Relaxed structures from a DFT study of these cases:
- a 2-atom Bi cluster on bare β-Si3N4(0001)
- a single Bi adatom on bare β-Si3N4(0001)
- a 3-atom Bi cluster on bare β-Si3N4(0001)
- a 4-atom Bi cluster on bare β-Si3N4(0001)
- a 5-atom Bi cluster on bare β-Si3N4(0001)
- a 6-atom Bi cluster on bare β-Si3N4(0001)

They can include metastable forms and reference structures, such as a clean host or a free molecule. Learned potentials proposed many of the starting structures, and made any amorphous part.

A slab (BiH18N60Si45, net moment 1 μB), relaxed in r2SCAN+rVV10 with the first 60 atoms held:
124
Lattice="13.1581 0 0 -6.5791 11.3953 0 0 0 25.8" pbc="T T F"
H 10.907 0.976 2
H 6.859 1.36 2
H 1.971 1.461 2
H 4.328 4.775 2
H 0.28 5.159 2
H 8.55 5.26 2
H -2.251 8.573 2
H 6.859 8.957 2
H 1.971 9.058 2
H 4.547 1.866 2.36
H -0.658 2.726 2.36
H 9.269 3.005 2.36
H -2.032 5.664 2.36
H 5.922 6.525 2.36
H 2.69 6.803 2.36
H 4.547 9.463 2.36
H -0.657 10.323 2.36
H -3.889 10.601 2.36
N 8.772 0 3.197
Si 10.487 0.212 3.197
Si 7.731 1.379 3.197
Si 1.52 2.207 3.197
N -0.204 2.392 3.197
N 4.609 2.426 3.197
N 8.752 2.779 3.197
N 2.193 3.798 3.197
Si 3.908 4.011 3.197
Si 1.152 5.177 3.197
Si 8.099 6.006 3.197
N -1.97 6.225 3.197
N 6.376 6.19 3.197
N 2.173 6.577 3.197
N -4.386 7.597 3.197
Si -2.672 7.809 3.197
Si 7.731 8.975 3.197
Si 1.52 9.804 3.197
N -0.204 9.989 3.197
N 4.609 10.023 3.197
N -4.406 10.375 3.197
N 4.386 0 4.649
N 10.985 1.02 4.649
N 1.97 1.372 4.649
N 6.782 1.406 4.649
Si 5.059 1.591 4.649
Si -1.152 2.42 4.649
Si 9.251 3.586 4.649
N -2.193 3.798 4.649
N 4.406 4.818 4.649
N 0.203 5.205 4.649
N 8.549 5.171 4.649
Si -1.52 5.39 4.649
Si 5.427 6.218 4.649
Si 2.672 7.384 4.649
N 4.386 7.597 4.649
N -2.173 8.617 4.649
N 1.97 8.969 4.649
N 6.782 9.003 4.649
Si 5.059 9.188 4.649
Si -1.152 10.017 4.649
Si -3.908 11.183 4.649
N 8.783 0.005 6.122
Si 10.513 0.187 6.076
Si 7.756 1.408 6.068
Si 1.486 2.203 6.072
N -0.239 2.356 6.117
N 4.667 2.424 6.115
N 8.744 2.828 6.12
N 2.194 3.786 6.105
Si 3.915 3.983 6.069
Si 1.166 5.188 6.085
Si 8.072 6.017 6.07
N -1.935 6.221 6.119
N 6.341 6.154 6.119
N 2.15 6.618 6.117
N 8.765 7.606 6.112
Si -2.662 7.799 6.099
Si 7.741 9.005 6.074
Si 1.493 9.815 6.062
N -0.223 9.97 6.105
N 4.651 10.007 6.12
N -4.421 10.418 6.11
N 10.905 1.043 7.549
N 6.834 1.321 7.541
N 2.03 1.424 7.536
N 4.286 4.837 7.548
N 0.235 5.064 7.52
N 8.629 5.261 7.544
N -2.255 8.655 7.532
N 6.8 8.919 7.546
N 2.03 9.056 7.539
N 4.397 0.012 7.591
Si 5.101 1.583 7.633
Si -1.163 2.422 7.645
Si 9.245 3.629 7.641
N -2.195 3.819 7.639
Si -1.47 5.384 7.6
Si 5.394 6.194 7.641
Si 2.633 7.414 7.625
N 4.355 7.583 7.631
Si 5.069 9.166 7.645
Si -1.175 10.009 7.615
Si -3.897 11.195 7.629
Si 7.956 1.495 8.795
Si 1.356 2.326 8.795
Si 3.885 3.739 8.774
Si 7.903 6.183 8.768
Si -5.204 9.042 8.788
Si 1.344 9.998 8.767
Si 3.88 11.383 8.796
N -0.227 2.377 9.043
N 4.718 2.401 9.045
Si 1.201 5.143 8.969
N 6.325 6.14 9.034
N -1.76 6.372 9.005
N 1.965 6.661 9.01
Si -2.618 7.862 9.039
N -0.235 9.971 9.024
N 4.624 9.989 9.045
N -4.395 10.405 9.027
N 8.753 2.856 9.053
N 2.235 3.744 9.248
N 8.766 7.587 9.229
N 8.779 0.029 9.261
Bi -0.072 6.768 10.387

A slab (BiH18N60Si45, net moment 1 μB), relaxed in r2SCAN+rVV10 with the first 60 atoms held:
124
Lattice="13.1581 0 0 -6.5791 11.3953 0 0 0 25.8" pbc="T T F"
H 10.907 0.976 2
H 6.859 1.36 2
H 1.971 1.461 2
H 4.328 4.775 2
H 0.28 5.159 2
H 8.55 5.26 2
H -2.251 8.573 2
H 6.859 8.957 2
H 1.971 9.058 2
H 4.547 1.866 2.36
H -0.658 2.726 2.36
H 9.269 3.005 2.36
H -2.032 5.664 2.36
H 5.922 6.525 2.36
H 2.69 6.803 2.36
H 4.547 9.463 2.36
H -0.657 10.323 2.36
H -3.889 10.601 2.36
N 8.772 0 3.197
Si 10.487 0.212 3.197
Si 7.731 1.379 3.197
Si 1.52 2.207 3.197
N -0.204 2.392 3.197
N 4.609 2.426 3.197
N 8.752 2.779 3.197
N 2.193 3.798 3.197
Si 3.908 4.011 3.197
Si 1.152 5.177 3.197
Si 8.099 6.006 3.197
N -1.97 6.225 3.197
N 6.376 6.19 3.197
N 2.173 6.577 3.197
N -4.386 7.597 3.197
Si -2.672 7.809 3.197
Si 7.731 8.975 3.197
Si 1.52 9.804 3.197
N -0.204 9.989 3.197
N 4.609 10.023 3.197
N -4.406 10.375 3.197
N 4.386 0 4.649
N 10.985 1.02 4.649
N 1.97 1.372 4.649
N 6.782 1.406 4.649
Si 5.059 1.591 4.649
Si -1.152 2.42 4.649
Si 9.251 3.586 4.649
N -2.193 3.798 4.649
N 4.406 4.818 4.649
N 0.203 5.205 4.649
N 8.549 5.171 4.649
Si -1.52 5.39 4.649
Si 5.427 6.218 4.649
Si 2.672 7.384 4.649
N 4.386 7.597 4.649
N -2.173 8.617 4.649
N 1.97 8.969 4.649
N 6.782 9.003 4.649
Si 5.059 9.188 4.649
Si -1.152 10.017 4.649
Si -3.908 11.183 4.649
Si 10.491 0.182 6.067
Si 7.728 1.385 6.112
Si 1.494 2.209 6.073
N -0.231 2.368 6.113
N 4.644 2.41 6.115
N 8.754 2.78 6.079
N 2.186 3.804 6.127
Si 3.927 3.984 6.077
Si 1.173 5.216 6.072
Si 8.053 6.007 6.092
N -1.928 6.21 6.118
N 6.339 6.168 6.111
N 2.153 6.632 6.12
N -4.377 7.598 6.122
Si -2.66 7.783 6.071
Si 7.746 8.999 6.072
Si 1.488 9.798 6.078
N -0.238 9.948 6.12
N 4.649 10.016 6.108
N -4.41 10.413 6.113
N 2.185 11.386 6.118
N 10.904 1.031 7.533
N 2.007 1.433 7.549
Si 9.233 3.604 7.511
N 4.313 4.839 7.538
N 8.571 5.204 7.517
N 6.807 8.921 7.529
N 6.845 1.423 7.598
Si 5.101 1.578 7.646
Si -1.161 2.375 7.626
N 10.966 3.786 7.609
N 0.23 5.166 7.561
Si -1.493 5.352 7.589
Si 2.679 7.431 7.645
N 4.388 7.601 7.597
N -2.198 8.554 7.579
N 2.024 9.051 7.555
Si 5.081 9.179 7.633
Si -3.903 11.202 7.639
N -2.183 11.383 7.594
Si 5.426 6.212 7.654
Si -1.156 9.994 7.658
Si 1.342 2.37 8.793
Si 3.886 3.792 8.795
Si 1.4 5.277 8.794
Si -2.814 7.557 8.789
Si -5.218 9.039 8.777
Si 1.356 10.012 8.795
Si 3.85 11.364 8.771
N -0.245 2.412 9.04
N 4.591 2.379 9.037
N 8.849 2.858 8.996
Si 7.945 5.928 9.017
N 6.328 6.098 9.041
N -0.226 9.97 9.049
N 4.668 10.012 9.03
N -4.398 10.395 9.024
Si 7.753 1.538 9.112
N -2.092 6.085 9.051
N 2.185 6.642 9.051
N 8.791 0.038 9.255
N 2.196 3.811 9.262
N 8.721 7.585 9.258
Bi 9.781 4.453 10.327

A slab (BiH18N60Si45, net moment 1 μB), relaxed in PBEsol with the first 60 atoms held:
124
Lattice="13.1581 0 0 -6.5791 11.3953 0 0 0 25.8" pbc="T T F"
H 10.907 0.976 2
H 6.859 1.36 2
H 1.971 1.461 2
H 4.328 4.775 2
H 0.28 5.159 2
H 8.55 5.26 2
H -2.251 8.573 2
H 6.859 8.957 2
H 1.971 9.058 2
H 4.547 1.866 2.36
H -0.658 2.726 2.36
H 9.269 3.005 2.36
H -2.032 5.664 2.36
H 5.922 6.525 2.36
H 2.69 6.803 2.36
H 4.547 9.463 2.36
H -0.657 10.323 2.36
H -3.889 10.601 2.36
N 8.772 0 3.197
Si 10.487 0.212 3.197
Si 7.731 1.379 3.197
Si 1.52 2.207 3.197
N -0.204 2.392 3.197
N 4.609 2.426 3.197
N 8.752 2.779 3.197
N 2.193 3.798 3.197
Si 3.908 4.011 3.197
Si 1.152 5.177 3.197
Si 8.099 6.006 3.197
N -1.97 6.225 3.197
N 6.376 6.19 3.197
N 2.173 6.577 3.197
N -4.386 7.597 3.197
Si -2.672 7.809 3.197
Si 7.731 8.975 3.197
Si 1.52 9.804 3.197
N -0.204 9.989 3.197
N 4.609 10.023 3.197
N -4.406 10.375 3.197
N 4.386 0 4.649
N 10.985 1.02 4.649
N 1.97 1.372 4.649
N 6.782 1.406 4.649
Si 5.059 1.591 4.649
Si -1.152 2.42 4.649
Si 9.251 3.586 4.649
N -2.193 3.798 4.649
N 4.406 4.818 4.649
N 0.203 5.205 4.649
N 8.549 5.171 4.649
Si -1.52 5.39 4.649
Si 5.427 6.218 4.649
Si 2.672 7.384 4.649
N 4.386 7.597 4.649
N -2.173 8.617 4.649
N 1.97 8.969 4.649
N 6.782 9.003 4.649
Si 5.059 9.188 4.649
Si -1.152 10.017 4.649
Si -3.908 11.183 4.649
Si 10.491 0.186 6.075
Si 7.724 1.38 6.119
Si 1.497 2.207 6.082
N -0.232 2.371 6.12
N 4.643 2.411 6.121
N 8.754 2.776 6.083
N 2.185 3.804 6.141
Si 3.926 3.988 6.085
Si 1.169 5.215 6.081
Si 8.057 6.004 6.101
N -1.928 6.21 6.123
N 6.341 6.168 6.117
N 2.152 6.632 6.127
N -4.376 7.598 6.137
Si -2.658 7.788 6.079
Si 7.742 8.996 6.08
Si 1.492 9.794 6.086
N -0.237 9.947 6.126
N 4.649 10.017 6.113
N -4.411 10.411 6.118
N 2.186 11.385 6.131
N 10.905 1.039 7.542
Si 9.227 3.594 7.527
N 4.311 4.849 7.545
N 8.576 5.201 7.53
N 6.798 8.915 7.538
N 2.013 1.427 7.558
N 6.839 1.418 7.607
Si -1.151 2.379 7.642
N 10.964 3.787 7.642
N 0.227 5.16 7.571
Si -1.498 5.361 7.602
N 4.389 7.599 7.608
N -2.197 8.561 7.588
N 2.031 9.048 7.566
Si 5.07 9.185 7.643
Si -3.903 11.191 7.649
N -2.184 11.383 7.602
Si 5.095 1.581 7.654
Si 5.436 6.215 7.667
Si 2.678 7.421 7.656
Si -1.149 9.998 7.669
Si 1.353 2.373 8.806
Si 3.895 3.797 8.812
Si 1.407 5.273 8.804
Si -2.828 7.563 8.799
Si 7.936 9.03 8.788
Si 1.357 10.015 8.807
Si 3.841 11.365 8.78
N 8.846 2.846 9.018
Si 7.949 5.911 9.043
N -4.387 10.385 9.048
Si 7.732 1.532 9.133
N -0.241 2.419 9.067
N 4.595 2.373 9.065
N -2.087 6.093 9.074
N 6.323 6.081 9.071
N 2.191 6.645 9.08
N -0.231 9.98 9.077
N 4.665 10.009 9.057
N 8.785 0.041 9.291
N 2.205 3.812 9.298
N 8.71 7.576 9.296
Bi 9.816 4.446 10.316

A slab (BiH18N60Si45, net moment 1 μB), relaxed in rev-vdW-DF2 with the first 60 atoms held:
124
Lattice="13.1581 0 0 -6.5791 11.3953 0 0 0 25.8" pbc="T T F"
H 10.907 0.976 2
H 6.859 1.36 2
H 1.971 1.461 2
H 4.328 4.775 2
H 0.28 5.159 2
H 8.55 5.26 2
H -2.251 8.573 2
H 6.859 8.957 2
H 1.971 9.058 2
H 4.547 1.866 2.36
H -0.658 2.726 2.36
H 9.269 3.005 2.36
H -2.032 5.664 2.36
H 5.922 6.525 2.36
H 2.69 6.803 2.36
H 4.547 9.463 2.36
H -0.657 10.323 2.36
H -3.889 10.601 2.36
N 8.772 0 3.197
Si 10.487 0.212 3.197
Si 7.731 1.379 3.197
Si 1.52 2.207 3.197
N -0.204 2.392 3.197
N 4.609 2.426 3.197
N 8.752 2.779 3.197
N 2.193 3.798 3.197
Si 3.908 4.011 3.197
Si 1.152 5.177 3.197
Si 8.099 6.006 3.197
N -1.97 6.225 3.197
N 6.376 6.19 3.197
N 2.173 6.577 3.197
N -4.386 7.597 3.197
Si -2.672 7.809 3.197
Si 7.731 8.975 3.197
Si 1.52 9.804 3.197
N -0.204 9.989 3.197
N 4.609 10.023 3.197
N -4.406 10.375 3.197
N 4.386 0 4.649
N 10.985 1.02 4.649
N 1.97 1.372 4.649
N 6.782 1.406 4.649
Si 5.059 1.591 4.649
Si -1.152 2.42 4.649
Si 9.251 3.586 4.649
N -2.193 3.798 4.649
N 4.406 4.818 4.649
N 0.203 5.205 4.649
N 8.549 5.171 4.649
Si -1.52 5.39 4.649
Si 5.427 6.218 4.649
Si 2.672 7.384 4.649
N 4.386 7.597 4.649
N -2.173 8.617 4.649
N 1.97 8.969 4.649
N 6.782 9.003 4.649
Si 5.059 9.188 4.649
Si -1.152 10.017 4.649
Si -3.908 11.183 4.649
Si 10.492 0.186 6.081
Si 7.723 1.385 6.127
Si 1.496 2.207 6.087
N -0.233 2.369 6.125
N 4.644 2.41 6.127
N 8.754 2.782 6.091
N 2.186 3.804 6.141
Si 3.928 3.988 6.091
Si 1.169 5.216 6.087
Si 8.057 6.001 6.108
N -1.928 6.209 6.129
N 6.339 6.167 6.123
N 2.152 6.634 6.132
N -4.378 7.597 6.137
Si -2.659 7.787 6.085
Si 7.742 8.998 6.086
Si 1.491 9.795 6.092
N -0.239 9.947 6.132
N 4.65 10.016 6.119
N -4.41 10.413 6.125
N 2.185 11.387 6.132
Si 9.23 3.599 7.537
N 8.571 5.205 7.545
N 10.905 1.033 7.555
N 2.007 1.431 7.57
N 6.843 1.423 7.623
Si -1.154 2.376 7.649
N 10.967 3.788 7.636
N 4.312 4.843 7.558
N 0.23 5.167 7.584
Si -1.495 5.36 7.611
N 4.388 7.601 7.614
N -2.199 8.556 7.6
N 6.804 8.919 7.551
N 2.025 9.05 7.577
N -2.183 11.382 7.611
Si 5.098 1.582 7.665
Si 5.432 6.212 7.676
Si 2.675 7.426 7.665
Si 5.077 9.185 7.653
Si -1.151 9.993 7.679
Si -3.906 11.198 7.66
Si 1.352 2.361 8.839
Si 3.901 3.807 8.845
Si 1.39 5.28 8.841
Si -2.812 7.573 8.836
Si 7.926 9.04 8.822
Si 1.358 9.999 8.841
Si 3.853 11.372 8.815
N 8.857 2.843 9.032
N -0.247 2.421 9.082
N 4.585 2.37 9.078
Si 7.944 5.913 9.065
N -2.084 6.091 9.091
N 6.317 6.088 9.086
N 2.195 6.647 9.095
N -0.235 9.975 9.093
N 4.667 10.004 9.073
N -4.388 10.395 9.066
Si 7.732 1.535 9.161
N 8.788 0.036 9.308
N 2.201 3.813 9.312
N 8.714 7.583 9.31
Bi 9.804 4.441 10.375

A slab (Bi2H18N60Si45), relaxed in r2SCAN+rVV10 with the first 60 atoms held:
125
Lattice="13.1581 0 0 -6.5791 11.3953 0 0 0 25.8" pbc="T T F"
H 10.907 0.976 2
H 6.859 1.36 2
H 1.971 1.461 2
H 4.328 4.775 2
H 0.28 5.159 2
H 8.55 5.26 2
H -2.251 8.573 2
H 6.859 8.957 2
H 1.971 9.058 2
H 4.547 1.866 2.36
H -0.658 2.726 2.36
H 9.269 3.005 2.36
H -2.032 5.664 2.36
H 5.922 6.525 2.36
H 2.69 6.803 2.36
H 4.547 9.463 2.36
H -0.657 10.323 2.36
H -3.889 10.601 2.36
N 8.772 0 3.197
Si 10.487 0.212 3.197
Si 7.731 1.379 3.197
Si 1.52 2.207 3.197
N -0.204 2.392 3.197
N 4.609 2.426 3.197
N 8.752 2.779 3.197
N 2.193 3.798 3.197
Si 3.908 4.011 3.197
Si 1.152 5.177 3.197
Si 8.099 6.006 3.197
N -1.97 6.225 3.197
N 6.376 6.19 3.197
N 2.173 6.577 3.197
N -4.386 7.597 3.197
Si -2.672 7.809 3.197
Si 7.731 8.975 3.197
Si 1.52 9.804 3.197
N -0.204 9.989 3.197
N 4.609 10.023 3.197
N -4.406 10.375 3.197
N 4.386 0 4.649
N 10.985 1.02 4.649
N 1.97 1.372 4.649
N 6.782 1.406 4.649
Si 5.059 1.591 4.649
Si -1.152 2.42 4.649
Si 9.251 3.586 4.649
N -2.193 3.798 4.649
N 4.406 4.818 4.649
N 0.203 5.205 4.649
N 8.549 5.171 4.649
Si -1.52 5.39 4.649
Si 5.427 6.218 4.649
Si 2.672 7.384 4.649
N 4.386 7.597 4.649
N -2.173 8.617 4.649
N 1.97 8.969 4.649
N 6.782 9.003 4.649
Si 5.059 9.188 4.649
Si -1.152 10.017 4.649
Si -3.908 11.183 4.649
Si 10.499 0.185 6.077
Si 7.746 1.39 6.074
Si 1.479 2.203 6.075
N -0.247 2.361 6.124
N 4.653 2.423 6.107
N 8.739 2.82 6.114
N 2.188 3.787 6.12
Si 3.917 3.983 6.069
Si 1.17 5.194 6.094
Si 8.069 6.001 6.073
N 6.351 6.144 6.115
N -1.942 6.219 6.121
N 2.181 6.592 6.101
N 8.764 7.594 6.118
Si -2.672 7.792 6.057
Si 7.744 9.006 6.07
Si 1.487 9.787 6.114
N -0.234 9.963 6.104
N 4.662 10.017 6.114
N -4.425 10.417 6.112
N 2.198 11.385 6.122
N 6.807 1.31 7.532
N 1.994 1.427 7.547
N 4.318 4.831 7.54
N -2.271 8.654 7.504
N 6.822 8.93 7.549
N 4.371 0.018 7.562
N 10.89 1.014 7.563
Si 5.084 1.587 7.629
Si 9.235 3.587 7.647
N -2.197 3.805 7.638
N 0.244 5.168 7.556
N 8.628 5.248 7.559
Si -1.473 5.363 7.589
Si 5.406 6.195 7.63
Si 2.702 7.408 7.57
N 4.41 7.6 7.575
N 1.981 8.986 7.564
Si 5.085 9.184 7.634
Si -1.158 10.047 7.621
Si -3.907 11.215 7.628
Si -1.183 2.386 7.656
Si 7.953 1.39 8.782
Si 1.334 2.358 8.799
Si 3.84 3.762 8.77
Si 7.909 6.163 8.786
Si -2.713 7.683 8.782
Si -5.209 9.077 8.795
Si 3.809 11.33 8.794
N 4.646 2.404 9.028
N 8.729 2.78 9.025
Si 1.174 5.231 9.028
N 6.333 6.195 9.042
N -1.87 6.295 9.028
N 2.253 6.537 8.968
Si 1.32 9.707 9.042
N -0.3 9.942 9.021
N 4.65 9.984 9.044
N -4.361 10.408 9.044
N -0.249 2.38 9.054
N 2.191 3.778 9.258
N -4.373 7.603 9.265
N 2.157 11.335 9.267
Bi 1.919 7.746 10.798
Bi -0.61 5.895 10.886

A slab (Bi2H18N60Si45), relaxed in r2SCAN+rVV10 with the first 60 atoms held:
125
Lattice="13.1581 0 0 -6.5791 11.3953 0 0 0 25.8" pbc="T T F"
H 10.907 0.976 2
H 6.859 1.36 2
H 1.971 1.461 2
H 4.328 4.775 2
H 0.28 5.159 2
H 8.55 5.26 2
H -2.251 8.573 2
H 6.859 8.957 2
H 1.971 9.058 2
H 4.547 1.866 2.36
H -0.658 2.726 2.36
H 9.269 3.005 2.36
H -2.032 5.664 2.36
H 5.922 6.525 2.36
H 2.69 6.803 2.36
H 4.547 9.463 2.36
H -0.657 10.323 2.36
H -3.889 10.601 2.36
N 8.772 0 3.197
Si 10.487 0.212 3.197
Si 7.731 1.379 3.197
Si 1.52 2.207 3.197
N -0.204 2.392 3.197
N 4.609 2.426 3.197
N 8.752 2.779 3.197
N 2.193 3.798 3.197
Si 3.908 4.011 3.197
Si 1.152 5.177 3.197
Si 8.099 6.006 3.197
N -1.97 6.225 3.197
N 6.376 6.19 3.197
N 2.173 6.577 3.197
N -4.386 7.597 3.197
Si -2.672 7.809 3.197
Si 7.731 8.975 3.197
Si 1.52 9.804 3.197
N -0.204 9.989 3.197
N 4.609 10.023 3.197
N -4.406 10.375 3.197
N 4.386 0 4.649
N 10.985 1.02 4.649
N 1.97 1.372 4.649
N 6.782 1.406 4.649
Si 5.059 1.591 4.649
Si -1.152 2.42 4.649
Si 9.251 3.586 4.649
N -2.193 3.798 4.649
N 4.406 4.818 4.649
N 0.203 5.205 4.649
N 8.549 5.171 4.649
Si -1.52 5.39 4.649
Si 5.427 6.218 4.649
Si 2.672 7.384 4.649
N 4.386 7.597 4.649
N -2.173 8.617 4.649
N 1.97 8.969 4.649
N 6.782 9.003 4.649
Si 5.059 9.188 4.649
Si -1.152 10.017 4.649
Si -3.908 11.183 4.649
N 8.769 0.006 6.117
Si 10.504 0.182 6.096
Si 7.748 1.407 6.074
Si 1.5 2.214 6.065
N -0.22 2.373 6.103
N 4.652 2.416 6.115
N 8.738 2.827 6.117
N 2.196 3.803 6.122
Si 3.928 3.985 6.075
Si 1.169 5.21 6.075
Si 8.067 6.008 6.073
N -1.923 6.218 6.115
N 6.345 6.153 6.114
N 2.158 6.622 6.116
N -4.386 7.598 6.118
Si -2.657 7.785 6.074
Si 7.741 9.002 6.076
Si 1.492 9.809 6.073
N -0.233 9.956 6.111
N 4.651 10.012 6.111
N -4.422 10.42 6.115
N 10.917 1.03 7.548
N 2.019 1.442 7.542
N 4.323 4.832 7.547
N -2.261 8.631 7.548
N 6.809 8.92 7.544
N 2.026 9.04 7.539
N 4.388 0 7.593
N 6.818 1.347 7.55
Si 5.084 1.578 7.639
Si -1.188 2.4 7.575
Si 9.247 3.616 7.636
N -2.189 3.803 7.601
N 0.238 5.124 7.554
N 8.601 5.244 7.551
Si -1.496 5.387 7.638
Si 5.403 6.215 7.636
Si 2.676 7.423 7.635
N 4.387 7.601 7.588
Si 5.065 9.194 7.647
Si -1.164 10.003 7.639
Si -3.905 11.203 7.636
Si 7.97 1.449 8.793
Si 1.362 2.375 8.78
Si 3.876 3.784 8.798
Si 1.371 5.286 8.806
Si 7.905 6.166 8.793
Si -2.716 7.576 8.794
Si -5.221 9.074 8.795
Si 1.357 9.98 8.783
Si 10.56 0.091 8.976
N -0.238 2.367 9.002
N 4.62 2.39 9.041
N 8.764 2.825 9.044
N -1.941 6.197 9.042
N 6.326 6.172 9.043
N 2.195 6.633 9.044
N -0.227 9.972 9.029
N 4.66 10.016 9.034
N -4.411 10.433 9.042
N 8.784 0.007 9.255
N 2.189 3.811 9.266
N 8.765 7.607 9.26
Bi 11.313 1.919 10.879
Bi -1.391 3.574 12.876

A slab (Bi2H18N60Si45), relaxed in PBEsol with the first 60 atoms held:
125
Lattice="13.1581 0 0 -6.5791 11.3953 0 0 0 25.8" pbc="T T F"
H 10.907 0.976 2
H 6.859 1.36 2
H 1.971 1.461 2
H 4.328 4.775 2
H 0.28 5.159 2
H 8.55 5.26 2
H -2.251 8.573 2
H 6.859 8.957 2
H 1.971 9.058 2
H 4.547 1.866 2.36
H -0.658 2.726 2.36
H 9.269 3.005 2.36
H -2.032 5.664 2.36
H 5.922 6.525 2.36
H 2.69 6.803 2.36
H 4.547 9.463 2.36
H -0.657 10.323 2.36
H -3.889 10.601 2.36
N 8.772 0 3.197
Si 10.487 0.212 3.197
Si 7.731 1.379 3.197
Si 1.52 2.207 3.197
N -0.204 2.392 3.197
N 4.609 2.426 3.197
N 8.752 2.779 3.197
N 2.193 3.798 3.197
Si 3.908 4.011 3.197
Si 1.152 5.177 3.197
Si 8.099 6.006 3.197
N -1.97 6.225 3.197
N 6.376 6.19 3.197
N 2.173 6.577 3.197
N -4.386 7.597 3.197
Si -2.672 7.809 3.197
Si 7.731 8.975 3.197
Si 1.52 9.804 3.197
N -0.204 9.989 3.197
N 4.609 10.023 3.197
N -4.406 10.375 3.197
N 4.386 0 4.649
N 10.985 1.02 4.649
N 1.97 1.372 4.649
N 6.782 1.406 4.649
Si 5.059 1.591 4.649
Si -1.152 2.42 4.649
Si 9.251 3.586 4.649
N -2.193 3.798 4.649
N 4.406 4.818 4.649
N 0.203 5.205 4.649
N 8.549 5.171 4.649
Si -1.52 5.39 4.649
Si 5.427 6.218 4.649
Si 2.672 7.384 4.649
N 4.386 7.597 4.649
N -2.173 8.617 4.649
N 1.97 8.969 4.649
N 6.782 9.003 4.649
Si 5.059 9.188 4.649
Si -1.152 10.017 4.649
Si -3.908 11.183 4.649
Si 10.501 0.19 6.085
Si 7.743 1.387 6.081
Si 1.48 2.2 6.083
N -0.248 2.36 6.132
N 4.654 2.426 6.112
N 8.736 2.819 6.119
N 2.187 3.786 6.134
Si 3.917 3.989 6.077
Si 1.164 5.192 6.103
Si 8.073 5.997 6.082
N 6.352 6.141 6.121
N -1.942 6.221 6.126
N 2.18 6.591 6.108
N 8.761 7.593 6.131
Si -2.674 7.794 6.065
Si 7.74 9.004 6.079
Si 1.493 9.784 6.123
N -0.23 9.964 6.109
N 4.663 10.018 6.121
N -4.428 10.417 6.117
N 2.2 11.384 6.136
N 6.798 1.3 7.54
N 4.318 4.841 7.549
N -2.273 8.669 7.505
N 4.37 0.021 7.57
N 10.887 1.022 7.576
N 1.997 1.422 7.558
Si 5.075 1.594 7.638
N 0.238 5.164 7.569
N 8.639 5.243 7.568
Si -1.481 5.37 7.602
Si 5.417 6.2 7.64
Si 2.703 7.399 7.584
N 4.413 7.601 7.584
N 6.817 8.929 7.56
N 1.985 8.983 7.58
Si 5.078 9.19 7.647
Si -1.151 10.053 7.628
Si -3.908 11.205 7.637
Si -1.177 2.391 7.669
Si 9.233 3.575 7.658
N 10.959 3.806 7.652
Si 7.951 1.381 8.791
Si 1.335 2.361 8.811
Si 3.834 3.765 8.779
Si 7.92 6.171 8.794
Si -2.699 7.714 8.81
Si -5.206 9.072 8.808
Si 3.796 11.326 8.803
N 2.261 6.529 8.993
N -0.253 2.393 9.084
N 4.645 2.402 9.053
N 8.732 2.774 9.05
Si 1.163 5.226 9.05
N 6.337 6.203 9.065
N -1.868 6.303 9.05
Si 1.315 9.694 9.065
N -0.316 9.925 9.051
N 4.647 9.979 9.073
N -4.345 10.404 9.072
N 2.189 3.779 9.296
N -4.364 7.606 9.3
N 2.145 11.324 9.3
Bi 1.904 7.734 10.816
Bi -0.618 5.899 10.9
